First-principles data

otherwise H-terminated Ge(001)-2×1, band of the antisymmetric B-H stretch of BH2 bonded to two Ge (one mode per cell) at the reacting site after the step B2H6(g) → BH3* + BH3(g) (at the two atoms of one dimer (bare Ge and bare Ge)), supercell cross-section 2.6 nm² by rev-vdW-DF2 (remark: the product may have lower forms) => harm. freq. 2564 cm-1